Q: What does r²SCAN+rVV10 give for a-As0.22Sb0.34Se0.44 (remark: a learned potential made the glass; its conductivities tend to be high)?
A: The κ_min (Cahill-Pohl, 300 K) is 0.27 W/(m K), the high-T Cahill-Watson-Pohl minimum thermal conductivity is 0.28 W/(m K), the P-wave velocity VP is 2.30 km/s and the transverse sound velocity is 1.24 km/s.

Q: What does r²SCAN+rVV10 give for amorphous Si86Mg14 oxynitride with 20% N (remark: a learned potential made the glass)?
A: The κ_min (Cahill-Pohl, 300 K) is 1.2 W/(m K), the high-T Cahill-Watson-Pohl minimum thermal conductivity is 1.5 W/(m K), the P-wave velocity VP is 7.10 km/s and the transverse sound velocity is 4.09 km/s.

Q: What does r²SCAN+rVV10 give for a-Si-B-N (27 at.% B and 25 at.% N, balance Si, density 2.576 g/cm³) (remark: a learned potential made the glass)?
A: The κ_min (Cahill-Pohl, 300 K) is 1.4 W/(m K), the high-T Cahill-Watson-Pohl minimum thermal conductivity is 2.0 W/(m K), the P-wave velocity VP is 8.98 km/s and the transverse sound velocity is 5.12 km/s.

Q: What does r²SCAN+rVV10 give for a-Si0.58N0.15O0.1H0.17 (density 2.235 g/cm³) (remark: a learned potential made the glass)?
A: The κ_min (Cahill-Pohl, 300 K) is 1.1 W/(m K), the high-T Cahill-Watson-Pohl minimum thermal conductivity is 1.4 W/(m K), the P-wave velocity VP is 7.00 km/s and the transverse sound velocity is 4.07 km/s.

Task: estimate the r²SCAN+rVV10 result for a-Al0.55Y0.4Zr0.05O1.53 (remark: a learned potential made the glass).
Answer: κ_min (Cahill-Pohl, 300 K) 1.1 W/(m K), high-T Cahill-Watson-Pohl minimum thermal conductivity 1.4 W/(m K), P-wave velocity VP 6.40 km/s and transverse sound velocity 3.40 km/s

Task: estimate the r²SCAN+rVV10 result for amorphous Al68Hf20Nb12 oxide (remark: a learned potential made the glass).
Answer: κ_min (Cahill-Pohl, 300 K) 1.2 W/(m K), high-T Cahill-Watson-Pohl minimum thermal conductivity 1.5 W/(m K), P-wave velocity VP 6.34 km/s and transverse sound velocity 3.39 km/s

Task: estimate the r²SCAN+rVV10 result for amorphous silicon-boron-carbon-hydrogen (5 at.% Si, 53 at.% B, 26 at.% C and 16 at.% H, density 2.004 g/cm³) (remark: a learned potential made the glass).
Answer: κ_min (Cahill-Pohl, 300 K) 1.8 W/(m K), high-T Cahill-Watson-Pohl minimum thermal conductivity 3.0 W/(m K), P-wave velocity VP 10.2 km/s and transverse sound velocity 6.17 km/s

Task: estimate the r²SCAN+rVV10 result for a-Al0.72Ta0.28O1.78 (remark: a learned potential made the glass).
Answer: κ_min (Cahill-Pohl, 300 K) 1.1 W/(m K), high-T Cahill-Watson-Pohl minimum thermal conductivity 1.2 W/(m K), P-wave velocity VP 5.47 km/s and transverse sound velocity 3.08 km/s

Q: What does r²SCAN+rVV10 give for a-Ge0.41Sb0.25Se0.34 (remark: a learned potential made the glass; its conductivities tend to be high)?
A: The κ_min (Cahill-Pohl, 300 K) is 0.37 W/(m K), the high-T Cahill-Watson-Pohl minimum thermal conductivity is 0.38 W/(m K), the P-wave velocity VP is 2.91 km/s and the transverse sound velocity is 1.63 km/s.

Q: What does r²SCAN+rVV10 give for amorphous aluminum silicon oxynitride (Si/(Al+Si) = 0.06, N/(N+O) = 0.28) (remark: a learned potential made the glass)?
A: The κ_min (Cahill-Pohl, 300 K) is 1.5 W/(m K), the high-T Cahill-Watson-Pohl minimum thermal conductivity is 2.0 W/(m K), the P-wave velocity VP is 8.54 km/s and the transverse sound velocity is 4.79 km/s.

Q: What does r²SCAN+rVV10 give for amorphous Si75Zr25 oxynitride with 59% N (remark: a learned potential made the glass)?
A: The κ_min (Cahill-Pohl, 300 K) is 1.3 W/(m K), the high-T Cahill-Watson-Pohl minimum thermal conductivity is 1.6 W/(m K), the P-wave velocity VP is 7.41 km/s and the transverse sound velocity is 4.09 km/s.

Task: estimate the r²SCAN+rVV10 result for a-La0.52Al0.48O1.5 (remark: a learned potential made the glass).
Answer: κ_min (Cahill-Pohl, 300 K) 0.88 W/(m K), high-T Cahill-Watson-Pohl minimum thermal conductivity 0.98 W/(m K), P-wave velocity VP 5.10 km/s and transverse sound velocity 2.65 km/s

Task: estimate the r²SCAN+rVV10 result for a-In0.06Ge0.23Se0.71 (remark: a learned potential made the glass; its conductivities tend to be high).
Answer: κ_min (Cahill-Pohl, 300 K) 0.25 W/(m K), high-T Cahill-Watson-Pohl minimum thermal conductivity 0.26 W/(m K), P-wave velocity VP 2.17 km/s and transverse sound velocity 1.17 km/s

Task: estimate the r²SCAN+rVV10 result for amorphous Zr50Bi30Ti20 oxide (remark: a learned potential made the glass).
Answer: κ_min (Cahill-Pohl, 300 K) 0.82 W/(m K), high-T Cahill-Watson-Pohl minimum thermal conductivity 0.89 W/(m K), P-wave velocity VP 4.55 km/s and transverse sound velocity 2.39 km/s

Task: estimate the r²SCAN+rVV10 result for a-Ti0.67Nb0.27Ta0.06O2.17 (remark: a learned potential made the glass).
Answer: κ_min (Cahill-Pohl, 300 K) 1.0 W/(m K), high-T Cahill-Watson-Pohl minimum thermal conductivity 1.2 W/(m K), P-wave velocity VP 5.46 km/s and transverse sound velocity 2.89 km/s

Task: estimate the r²SCAN+rVV10 result for a-Hf0.57Ti0.23La0.2O1.9 (remark: a learned potential made the glass).
Answer: κ_min (Cahill-Pohl, 300 K) 0.90 W/(m K), high-T Cahill-Watson-Pohl minimum thermal conductivity 1.0 W/(m K), P-wave velocity VP 4.93 km/s and transverse sound velocity 2.50 km/s

Q: What does r²SCAN+rVV10 give for a-Pb0.5Bi0.3Ba0.2O1.15 (remark: a learned potential made the glass)?
A: The κ_min (Cahill-Pohl, 300 K) is 0.34 W/(m K), the high-T Cahill-Watson-Pohl minimum thermal conductivity is 0.35 W/(m K), the P-wave velocity VP is 2.30 km/s and the transverse sound velocity is 1.25 km/s.

Q: What does r²SCAN+rVV10 give for a-As0.32Te0.29Se0.39 (remark: a learned potential made the glass; its conductivities tend to be high)?
A: The κ_min (Cahill-Pohl, 300 K) is 0.24 W/(m K), the high-T Cahill-Watson-Pohl minimum thermal conductivity is 0.24 W/(m K), the P-wave velocity VP is 2.12 km/s and the transverse sound velocity is 1.10 km/s.

Q: What does r²SCAN+rVV10 give for a-Sr0.4Al0.3Si0.3O1.45 (remark: a learned potential made the glass)?
A: The κ_min (Cahill-Pohl, 300 K) is 0.90 W/(m K), the high-T Cahill-Watson-Pohl minimum thermal conductivity is 1.0 W/(m K), the P-wave velocity VP is 5.25 km/s and the transverse sound velocity is 2.76 km/s.

Q: What does r²SCAN+rVV10 give for a-Zn0.71Ge0.15W0.14O1.43 (remark: a learned potential made the glass)?
A: The κ_min (Cahill-Pohl, 300 K) is 0.86 W/(m K), the high-T Cahill-Watson-Pohl minimum thermal conductivity is 0.95 W/(m K), the P-wave velocity VP is 4.56 km/s and the transverse sound velocity is 2.31 km/s.

Q: What does r²SCAN+rVV10 give for amorphous silicon oxynitride (N/(N+O) = 0.05) (remark: a learned potential made the glass; the cells have voids)?
A: The κ_min (Cahill-Pohl, 300 K) is 1.1 W/(m K), the high-T Cahill-Watson-Pohl minimum thermal conductivity is 1.3 W/(m K), the P-wave velocity VP is 6.24 km/s and the transverse sound velocity is 3.77 km/s.

Q: What does r²SCAN+rVV10 give for a-Ge0.26Se0.57S0.17 (remark: a learned potential made the glass; its conductivities tend to be high)?
A: The κ_min (Cahill-Pohl, 300 K) is 0.26 W/(m K), the high-T Cahill-Watson-Pohl minimum thermal conductivity is 0.26 W/(m K), the P-wave velocity VP is 2.18 km/s and the transverse sound velocity is 1.19 km/s.

Q: What does r²SCAN+rVV10 give for amorphous Si95C5 at 2.349 g/cm³ (remark: a learned potential made the glass)?
A: The κ_min (Cahill-Pohl, 300 K) is 1.1 W/(m K), the high-T Cahill-Watson-Pohl minimum thermal conductivity is 1.3 W/(m K), the P-wave velocity VP is 7.95 km/s and the transverse sound velocity is 4.60 km/s.

Task: estimate the r²SCAN+rVV10 result for amorphous silicon-nitrogen-hydrogen (40 at.% Si, 55 at.% N and 5 at.% H, density 2.577 g/cm³) (remark: a learned potential made the glass; the glass is under strong stress).
Answer: κ_min (Cahill-Pohl, 300 K) 1.5 W/(m K), high-T Cahill-Watson-Pohl minimum thermal conductivity 2.2 W/(m K), P-wave velocity VP 9.49 km/s and transverse sound velocity 5.78 km/s